Simulation summary

Formula; Symmetry; System; Method; Remark; Result
MnNi5Al; No. 123; -; r²SCAN; "not the ground state; doubtful"; mean atomic volume 12.1 Å^3/atom
Ru21B6Sn2; Fm-3m; on the lattice of Co21B6Sn2; r²SCAN; -; DOS within ~0.4 eV of EF 0.708 states/eV per atom
Ag8Ni; I4/mmm; +3% biaxial strain in the (001) plane; EAM (force field); -; "elastic strain energy 6.779 meV per atom; mean in-plane stress σ∥ (positive = tensile) 1.949 GPa"
InAl4PSb4; I-4; -; GGA-PBEsol; -; computed band-gap energy 1.14 eV